DFT results

Formula	Space group	System	Functional	Unit cell dimension a [Å]	Length of lattice vector c [Å]	Average of the 3 shortest interatomic distances from the doping site [Å]	Volume change per atom [%]
Ir3S8	R-3	As incorporated on the S sublattice (3-fold site), 1 in 24	r²SCAN	7.976	9.990	2.407	0.030